formula  system  theory  remark  result
hydrogen-passivated silicon (111) surface outside the reaction site  reaction H2O(g) → OH* + H* (dissociative adsorption) at two neighbouring top atoms (bare Si and bare Si), 1.15 nm² surface cell  r2SCAN+rVV10  -  O-Si bond length of the newly formed bond in the product 1.66 angstrom; H-Si bond length of the newly formed bond in the product 1.49 angstrom
OH adsorbed on Rh(111) precovered with 6.0 CH3C per nm²  1.01 nm² cell  rev-vdW-DF2  -  d(O_ads–Rh_surf), shortest 2.12 angstrom; intra-adsorbate O–H bond length 0.98 angstrom
a-Ta2O5  reaction Ta-O + NH3 → Ta-NH2 + H-O of one molecule with one Ta-O bond, scission of a representative 2.02 Å bond, with 6 O around the attacked tantalum and 2 Ta subtending 167° at the leaving oxygen  r2SCAN+rVV10  a learned potential made the glass; other bonds change too  zero-point shift in the energy of the molecular precursor state at the bond (free gas and empty glass as reference) 0.15 eV
monoclinic P21/c Hf0.5Zr0.5O2 with 6.25% cation-site Y doping and 1.56% of O sites vacant for charge compensation  coherent with the (111) plane of the polar phase at +3% biaxial strain, in its own most stable orientation, one SQS supercell (Hf15Zr15Y2O63)  r2SCAN+rVV10  -  ECN(Y) 6.8; d_mean(Y), bond length 2.269 angstrom; ECN(Hf) 6.6; d_mean(Hf), bond length 2.124 angstrom; ECN(Zr) 6.6; d_mean(Zr), bond length 2.139 angstrom
Ru(0001)/bcc Ta(110) CSL heterointerface containing B  A = 0.76 nm² per solute, coincidence lattice of 6:5 surface meshes, azimuthal rotation 19.5°, Ta strained by 0.2% and -1.8%  RPBE  the same calculation in r2SCAN missed its lab check; an idealized interface, with no sites tried inside the Ta; the conductor would break within itself first  change in Griffith work of interfacial separation per solute atom (Rice-Wang, negative if embrittling), solute on the ruthenium fracture surface 0.14 eV
P42/nmc tetragonal HfO2, Ni on 9.38% of cation sites, compensating O vacancies on 4.69% of O sites  stress-free, Hf29Ni3O61 SQS supercell, one configuration  r2SCAN+rVV10  the tetragonal cell is distorted, and is tetragonal only on average  volume per cation 32.43 Å^3; spin-only net moment per cell, calculation started from ferromagnetic alignment 6 μB
amorphous phase of In-Ga-Zn-O with 2:2:1 cation stoichiometry  O atom (bonded to 2 In and 2 Zn; 3.12 Å from the defect) at interstitial H (charge -1; as H on metal; nearest metals In at 1.8 Å, Ga at 1.9 Å, Zn at 3.3 Å, In at 3.4 Å and In at 3.4 Å)  HSE06 on r2SCAN geometries  such values missed their lab check; a learned potential made the glass; usually not the lowest form at this charge; includes a lasting rearrangement of the glass  ¹⁷O C_Q 2.37 MHz
beta-Sn twin boundary with twin plane (433)  -  r2SCAN  not checked against measurements  energy per unit area to cleave the defect-free crystal along the boundary planes 1.00 J/m2